Calculated properties

When Zr5Ni4Al (P4/m) is calculated with DFT-LDA, the DOS near E_F (about ±0.4 eV) is 0.815 states/eV per atom.
When Ag at the Mg position (12-fold site) in Mg₉LaGa₃ (P-1) (1/18 substitution) is calculated with DFT-LDA, the DOS near E_F (about ±0.4 eV) is 0.358 states/eV per atom.
We ran HSE06 hybrid DFT on a neutral Y-on-Zn antisite in Y₄AgZn (P4/mmm) (cell size N_atoms = 24) and found that its DOS near E_F (about ±0.4 eV) is 0.965 states/eV per atom.
We ran GGA-PBEsol on CaFe₂Ni₃ (P6/mmm) and found that its DOS near E_F (about ±0.4 eV) is 0.807 states/eV per atom, its DOS spin polarization near E_F is -58.63 % and its largest atomic spin magnetic moment is 2.700 μB.
We ran HSEsol on Zr₅Co₂Ga (I4/mcm) and found that its DOS near E_F (about ±0.4 eV) is 0.709 states/eV per atom.
When Ga₃BNAs₃ (P1) is calculated with HISS, the DOS near E_F (about ±0.4 eV) is 0.023 states/eV per atom.
When Sb at the Mo position in MoP₂ (Cmc2₁) (1/12 substitution) is calculated with r²SCAN+rVV10, the DOS near E_F (about ±0.4 eV) is 0.240 states/eV per atom.
When HfWTi2O8 (C2/m) is calculated with GGA-PBEsol (remark: doubtful: it relaxed to a cell whose proportions differ from the given one's by over 8%), the DOS near E_F (about ±0.4 eV) is 0.532 states/eV per atom and the largest atomic spin magnetic moment is 0.000 μB.
When a neutral Zn monovacancy (8-fold site) in Y₄Zn₃In (R-3m) (cell size N_atoms = 32) is calculated with r²SCAN+SOC, the DOS near E_F (about ±0.4 eV) is 0.767 states/eV per atom.
When Bi at the Te position in ordered HfSe₁.₅Te₀.₅ (C2/m) (1/4 substitution) is calculated with HSE06+D3(BJ), the DOS near E_F (about ±0.4 eV) is 0.144 states/eV per atom.
When Ba substituting for Sr (12-fold site) in Sr9In3O2 (P-3m1) (1 in 18) is calculated with rev-vdW-DF2, the DOS near E_F (about ±0.4 eV) is 0.813 states/eV per atom.
When FePtCu (Imm2) is calculated with r2SCAN meta-GGA, the DOS near E_F (about ±0.4 eV) is 0.492 states/eV per atom, the DOS spin polarization near E_F is -44.14 % and the largest atomic spin magnetic moment is 3.274 μB.
When a neutral Ge monovacancy (site 2 of 2) in Y₂Ge (P31m) (cell size N_atoms = 27) is calculated with r2SCAN meta-GGA, the DOS near E_F (about ±0.4 eV) is 1.149 states/eV per atom.
When Zr at the Sc position in ScTiCu₄Al₂ (Fddd) (1/4 substitution) is calculated with HSE06 hybrid DFT, the DOS near E_F (about ±0.4 eV) is 0.261 states/eV per atom.
When Ga at the Au position in yuanjiangite (AuSn) (doped with 12.5% gallium) is calculated with mBEEF, the DOS near E_F (about ±0.4 eV) is 0.375 states/eV per atom.
When Pb at the Zr position (site 4 of 4) in Zr₅Te₆ (P-3m1) (1/15 substitution) is calculated with SG4, the DOS near E_F (about ±0.4 eV) is 0.622 states/eV per atom.
We ran r²SCAN+rVV10 on Ga at the Pt position (site 3 of 5) in Pt₇Cu₅ (C2) (1/21 substitution) and found that its DOS near E_F (about ±0.4 eV) is 0.782 states/eV per atom.
We ran r2SCAN meta-GGA on ScHf₂Al₉ (P4/mmm) and found that its DOS near E_F (about ±0.4 eV) is 0.352 states/eV per atom.
We ran HSEsol on Ag at the Au position in Sr₂AuGa₄Ge₃ (P-4m2) (1/4 substitution) and found that its DOS near E_F (about ±0.4 eV) is 0.273 states/eV per atom.
When Ti2ZnSn (I4/mmm) is calculated with TM, the DOS near E_F (about ±0.4 eV) is 0.790 states/eV per atom.
We ran r²SCAN+rVV10 on a neutral Ir monovacancy in Fe₆IrGa (R-3m) (cell size N_atoms = 32) and found that its DOS near E_F (about ±0.4 eV) is 0.470 states/eV per atom, its DOS spin polarization near E_F is -22.25 %, its total magnetization of the cell is 67.61 μB and its largest atomic spin magnetic moment is 3.088 μB.
We ran r2SCAN meta-GGA on Hf at the Ti position (site 3 of 3) in Ti₅CrN₆ (C2/m) (1/15 substitution) (remark: not the ground state) and found that its DOS near E_F (about ±0.4 eV) is 0.376 states/eV per atom, its DOS spin polarization near E_F is 0.76 %, its total magnetization of the cell is 7.734 μB and its largest atomic spin magnetic moment is 2.483 μB.
We ran HSE06 hybrid DFT on a neutral Fe-on-Al antisite in Y₂Fe₃Al (R-3m) (cell size N_atoms = 24) and found that its DOS near E_F (about ±0.4 eV) is 0.597 states/eV per atom, its DOS spin polarization near E_F is -24.11 % and its largest atomic spin magnetic moment is 3.075 μB.
We ran SCAN+rVV10 on a neutral Pd-on-Zr antisite in ZrPtPd₂ (P4/mmm) (cell size N_atoms = 32) (remark: doubtful: the average over energy may be far from the value at the Fermi level itself, and can even change the other way) and found that its DOS near E_F (about ±0.4 eV) is 0.436 states/eV per atom.
We ran HSE06 hybrid DFT on a neutral Cu monovacancy in MgTiCu₄In₂ (P4/mmm) (cell size N_atoms = 32) and found that its DOS near E_F (about ±0.4 eV) is 0.297 states/eV per atom.
When a neutral Al-on-Ti antisite in Ti₂AlC (R-3m) (cell size N_atoms = 28) is calculated with r2SCAN meta-GGA, the DOS near E_F (about ±0.4 eV) is 0.400 states/eV per atom.
We ran r2SCAN meta-GGA on Mn substituting for Ti (site 1 of 2) in Ti4ZnInO2 (P-6m2) (1 in 16) and found that its DOS near E_F (about ±0.4 eV) is 0.605 states/eV per atom, its DOS spin polarization near E_F is -1.50 %, its total magnetization of the cell is 4.272 μB and its largest atomic spin magnetic moment is 3.851 μB.
We ran r²SCAN+rVV10 on Hf at the Nb position in NbVF₆ (Fm-3m) (1/4 substitution) (remark: not the ground state) and found that its DOS near E_F (about ±0.4 eV) is 0.480 states/eV per atom, its DOS spin polarization near E_F is -18.39 %, its total magnetization of the cell is 8.9 μB and its largest atomic spin magnetic moment is 2.329 μB.
We ran SCAN+rVV10 on Ba₃AsO (Pm-3m) and found that its DOS near E_F (about ±0.4 eV) is 0.490 states/eV per atom.
When B substituting for C (next to 2 Ta, 1 W and 3 Zr) in Zr3Ta2WC6 (P1) (1 in 18) is calculated with rev-vdW-DF2, the DOS near E_F (about ±0.4 eV) is 0.303 states/eV per atom.
We ran r2SCAN meta-GGA on a neutral Rh-on-Co antisite in RhCoZnGa (F-43m) (cell size N_atoms = 32) and found that its DOS near E_F (about ±0.4 eV) is 0.444 states/eV per atom.
When Fe at the Cu position in CaCu₃Ir₄O₁₂ (Im-3) (1/6 substitution) is calculated with GGA-PBEsol (remark: doubtful: the average over energy may be far from the value at the Fermi level itself, and can even change the other way), the DOS near E_F (about ±0.4 eV) is 0.706 states/eV per atom.